Calculated properties

Si–H bond-breaking reaction of Si(OH)3-H with HF in water, 3 additional explicit water molecules, 1 M etchant, associative mechanism; LC-ωPBE-D3(BJ)/SMD//B3LYP-D4 (remark: this method missed its lab check); effective activation Gibbs energy at 25 °C (maximum rise above the lowest preceding minimum, reactants included): 75.8 kJ mol⁻¹; per-bond log10 TST rate (rate in s⁻¹) for 1 M etchant at T = 25 °C: -0.5
aqueous etch step in which HF plus H3O⁺ breaks the Si-O bond of SiH3-OH, with 3 extra water molecules treated explicitly, 1 mol L⁻¹ preassembled etchant, via an associative pathway; ωB97M-V/SMD//B3LYP-D4 (remark: this method missed its lab check); effective activation Gibbs energy at 25 °C (maximum rise above the lowest preceding minimum, reactants included): 45.6 kJ mol⁻¹; log10(k_Eyring/s⁻¹) per bond at 25 °C with 1 mol/L pre-associated etchant: 4.8
the aqueous oxidation of the Ge-Si bond of Ge(SiH3)3-SiH3 (a cluster model of SiGe) by H2O2, 3 further explicit waters, etchant at 1 mol/L, an alternative to the lowest path found, multistep oxidation; ωB97M-V/SMD//B3LYP-D4 (remark: this method missed its lab check; ωB97M-V's barriers for Ge and SiGe are far above those from measured etch rates); effective activation Gibbs energy at 25 °C (maximum rise above the lowest preceding minimum, reactants included): 126.4 kJ mol⁻¹
Br2-induced oxidation in water of the In–Sb linkage in an InCl2(H2O)–SbH2 cluster representing InSb, extra explicit H2O: 3, etchant: 1 mol/L, mechanism: one-step oxidation; ωB97M-V/C-PCM//B3LYP-D4 (remark: this method missed its lab check; rough, as its top isn't a saddle; B3LYP-D4 and ωB97M-V disagree, so the saddle may be misplaced; the metal has fewer neighbors than in many solids, so may react far more easily than its film; the metal may hold too few waters; ωB97M-V's barriers on metals are below measured ones); effective activation Gibbs energy at 25 °C (maximum rise above the lowest preceding minimum, reactants included): 55.2 kJ mol⁻¹; per-bond log10 TST rate (rate in s⁻¹) for 1 M etchant at T = 25 °C: 3.1
wet-etch step in which HF in water breaks the Ge-O bond of the GeO2 cluster model GeCl2(OH)-OGeH3, 3 additional explicit water molecules, 1 M etchant, associative mechanism; PBE0-D3(BJ)/SMD//B3LYP-D4 (remark: this method missed its lab check; the vibrations don't confirm a saddle); effective activation Gibbs energy at 25 °C (maximum rise above the lowest preceding minimum, reactants included): 41.6 kJ mol⁻¹; per-bond log10 TST rate (rate in s⁻¹) for 1 M etchant at T = 25 °C: 5.5
aqueous cleavage of the Ge-H bond of GeH(GeH3)2-H (a cluster model of germanium) by water (helped by ethylenediamine), 3 additional explicit water molecules, 1 M etchant, associative mechanism; PBE0-D3(BJ)/SMD//B3LYP-D4 (remark: this method missed its lab check; rough, as its top isn't a saddle; ωB97M-V's barriers for Ge and SiGe are far above those from measured etch rates); effective activation Gibbs energy at 25 °C (maximum rise above the lowest preceding minimum, reactants included): 147.4 kJ mol⁻¹; per-bond log10 TST rate (rate in s⁻¹) for 1 M etchant at T = 25 °C: -13.0
splitting of Zn(OH)(H2O)2-OZn(OH)(H2O)2 at the Zn-O linkage by aqueous NH3 etchant (cluster model for IGZO, ITO and other In, Ga, Zn or Sn oxides), 3 additional explicit waters, etchant concentration 1 mol/L, via initial coordination of the entering group to the metal; r2SCAN-D4/SMD//B3LYP-D4 (remark: this method missed its lab check; the metal has fewer neighbors than in many solids, so may react far more easily than its film; the metal may hold too few waters; ωB97M-V's barriers on metals are below measured ones; forms with a further bridge, which can be much lower, were left out); effective activation Gibbs energy at 25 °C (maximum rise above the lowest preceding minimum, reactants included): 35.7 kJ mol⁻¹; per-bond log10 TST rate (rate in s⁻¹) for 1 M etchant at T = 25 °C: 6.5
aqueous cleavage of the Si-O bond of C6H18O3Si3 (SMILES C[Si]1(C)O[Si](C)(C)[O:2][Si:1](C)(C)O1, between its mapped atoms) by water, adduct-free direct route in pure H₂O, 3 explicit waters in addition to the reactants; ωB97M-V/SMD//B3LYP-D4 (remark: this method missed its lab check); effective activation Gibbs energy at 25 °C (maximum rise above the lowest preceding minimum, reactants included): 142.4 kJ mol⁻¹; log10(k_Eyring/s⁻¹) per bond at 25 °C in pure water: -12.2
neutral hydrolysis of the Si–H bond of SiGe in aqueous media (cluster model: SiH(GeH3)2–H), adduct-free direct route in pure H₂O, 3 explicit waters in addition to the reactants; ωB97M-V/SMD//B3LYP-D4 (remark: this method missed its lab check); effective activation Gibbs energy at 25 °C (maximum rise above the lowest preceding minimum, reactants included): 132.7 kJ mol⁻¹; log10(k_Eyring/s⁻¹) per bond at 25 °C in pure water: -10.5
aqueous oxidation of the Si-Si bond of SiH3-SiH3 (a cluster model of silicon) by H2O2 with HCl, 3 further explicit waters, etchant at 1 mol/L, its parts already together, an alternative to the lowest path found, multistep oxidation; ωB97M-V/C-PCM//B3LYP-D4 (remark: this method missed its lab check); effective activation Gibbs energy at 25 °C (maximum rise above the lowest preceding minimum, reactants included): 154.0 kJ mol⁻¹
the aqueous cleavage of the Si-H bond of Si(GeH3)3-H (a cluster model of SiGe) by water, 3 further explicit waters, in pure water, associative path; ωB97M-V/SMD//B3LYP-D4 (remark: this method missed its lab check); effective activation Gibbs energy at 25 °C (maximum rise above the lowest preceding minimum, reactants included): 144.3 kJ mol⁻¹; log10(k_Eyring/s⁻¹) per bond at 25 °C in pure water: -12.5
HF-mediated Si–N bond breaking with H3O⁺ participation in the Si(NHSiH3)F2-NHSiH3 cluster model of SiN_x in aqueous media, with 3 extra water molecules treated explicitly, 1 mol L⁻¹ preassembled etchant, via an associative pathway; LC-ωPBE-D3(BJ)/SMD//B3LYP-D4 (remark: this method missed its lab check; ωB97M-V's Si-N barriers are far below those from measured etch rates); effective activation Gibbs energy at 25 °C (maximum rise above the lowest preceding minimum, reactants included): 54.7 kJ mol⁻¹; log10(k_Eyring/s⁻¹) per bond at 25 °C with 1 mol/L pre-associated etchant: 3.2
Si-Si oxidation in the SiH2(SiH3)-SiH3 silicon cluster model by H2O2(aq), 1 M etchant, +3 explicit H2O, multi-step oxidation; ωB97M-V/C-PCM//B3LYP-D4 (remark: this method missed its lab check); effective activation Gibbs energy at 25 °C (maximum rise above the lowest preceding minimum, reactants included): 144.3 kJ mol⁻¹; per-bond log10 TST rate (rate in s⁻¹) for 1 M etchant at T = 25 °C: -12.5
Si-Si bond oxidation in an aqueous medium with HO2⁻ as the oxidant (silicon represented by a Si(SiH3)2(OH)-SiH3 cluster), 1 further explicit water, etchant at 1 mol/L, an alternative to the lowest path found, multistep oxidation; ωB97M-V/SMD//B3LYP-D4 (remark: this method missed its lab check; the vibrations don't confirm a saddle; with so few waters the separated reactants lie too high, so the etchant seems too reactive); effective activation Gibbs energy at 25 °C (maximum rise above the lowest preceding minimum, reactants included): 37.3 kJ mol⁻¹
the aqueous cleavage of the Si-O bond of SiF3-OSiH3 (a cluster model of SiO2) by H2SO4, 3 further explicit waters, etchant at 1 mol/L, its parts already together, an alternative to the lowest path found, associative path; ωB97M-V/SMD//B3LYP-D4 (remark: this method missed its lab check); effective activation Gibbs energy at 25 °C (maximum rise above the lowest preceding minimum, reactants included): 66.0 kJ mol⁻¹
the aqueous cleavage of the Ge-O bond of Ge(GeH3)3-OGeH3 (a cluster model of germanium's native oxide) by OH⁻, 3 further explicit waters, etchant at 1 mol/L, associative path; ωB97M-V/C-PCM//B3LYP-D4 (remark: this method missed its lab check; rough, as its top isn't a saddle); effective activation Gibbs energy at 25 °C (maximum rise above the lowest preceding minimum, reactants included): 42.2 kJ mol⁻¹; per-bond log10 TST rate (rate in s⁻¹) for 1 M etchant at T = 25 °C: 5.4
Si–Si bond rupture by HF in an aqueous medium for silicon modeled as SiH3-SiH3, 3 additional explicit water molecules, 1 M etchant, associative mechanism; DLPNO-CCSD(T)/CBS//B3LYP-D4 plus ωB97M-V/SMD solvation (remark: this method missed its lab check); effective activation Gibbs energy at 25 °C (maximum rise above the lowest preceding minimum, reactants included): 124.0 kJ mol⁻¹; per-bond log10 TST rate (rate in s⁻¹) for 1 M etchant at T = 25 °C: -8.9
the aqueous cleavage of the Si-N bond of SiH(NH2)2-NHSiH3 (a cluster model of hydrogen-rich nitride or polysilazane) by HF2⁻, 3 further explicit waters, etchant at 1 mol/L, associative path; ωB97M-V/C-PCM//B3LYP-D4 (remark: this method missed its lab check; probably overstates the barrier, as another protonated group would leave first; ωB97M-V's Si-N barriers are far below those from measured etch rates); effective activation Gibbs energy at 25 °C (maximum rise above the lowest preceding minimum, reactants included): 65.2 kJ mol⁻¹; per-bond log10 TST rate (rate in s⁻¹) for 1 M etchant at T = 25 °C: 1.4
the aqueous cleavage of the Si-C bond of Si(OSiH3)3-CH3 (a cluster model of a low-k organosilicate) by NH2O⁻, 3 further explicit waters, etchant at 1 mol/L, associative path; r2SCAN-D4/SMD//B3LYP-D4 (remark: this method missed its lab check; B3LYP-D4 and ωB97M-V disagree, so the saddle may be misplaced); effective activation Gibbs energy at 25 °C (maximum rise above the lowest preceding minimum, reactants included): 114.0 kJ mol⁻¹; per-bond log10 TST rate (rate in s⁻¹) for 1 M etchant at T = 25 °C: -7.2
aqueous cleavage of the Si-O bond of Si(OH)3-OSiH3 (a cluster model of SiO2) by water (helped by NH4⁺), with 3 extra explicit water molecules and 1 M etchant, via an associative route other than the lowest route identified; r2SCAN-D4/SMD//B3LYP-D4 (remark: this method missed its lab check); effective activation Gibbs energy at 25 °C (maximum rise above the lowest preceding minimum, reactants included): 74.9 kJ mol⁻¹
B–O bond cleavage in BF2-OSi(OH)3 (a borosilicate glass cluster model) by H3PO4 in aqueous solution, with 3 extra explicit water molecules and 1 M etchant, via an associative route other than the lowest route identified; r2SCAN-D4/SMD//B3LYP-D4 (remark: this method missed its lab check; rough, as a constrained structure stands in for a saddle); effective activation Gibbs energy at 25 °C (maximum rise above the lowest preceding minimum, reactants included): 72.7 kJ mol⁻¹
the aqueous cleavage of the Ge-H bond of Ge(SiH3)(OH)2-H (a cluster model of SiGe) by F⁻, 3 further explicit waters, etchant at 1 mol/L, an alternative to the lowest path found, associative path; LC-ωPBE-D3(BJ)/SMD//B3LYP-D4 (remark: this method missed its lab check; ωB97M-V's barriers for Ge and SiGe are far above those from measured etch rates); effective activation Gibbs energy at 25 °C (maximum rise above the lowest preceding minimum, reactants included): 151.9 kJ mol⁻¹
splitting of the Si–Si bond of the SiGe model cluster SiH2(OH)-Si(SiH3)2GeH3 in water with HF2⁻ as the etching species, with 3 extra explicit water molecules and 1 M etchant, via an associative route other than the lowest route identified; ωB97M-V/C-PCM//B3LYP-D4 (remark: this method missed its lab check; rough, as a constrained structure stands in for a saddle); effective activation Gibbs energy at 25 °C (maximum rise above the lowest preceding minimum, reactants included): 89.7 kJ mol⁻¹
aqueous cleavage of the Sc-N bond of Sc(OH)2(H2O)-NHSc(OH)2(H2O) (a cluster model of ScN) by H2O2 (keeping its O-O bond), alternative path (not the lowest found) with the incoming ligand adding to the metal first, 3 extra explicit waters, 1 M etchant; ωB97M-V/C-PCM//B3LYP-D4 (remark: this method missed its lab check; the metal has fewer neighbors than in many solids, so may react far more easily than its film; the metal may hold too few waters; ωB97M-V's barriers on metals are below measured ones; forms with a further bridge, which can be much lower, were left out); effective activation Gibbs energy at 25 °C (maximum rise above the lowest preceding minimum, reactants included): 73.3 kJ mol⁻¹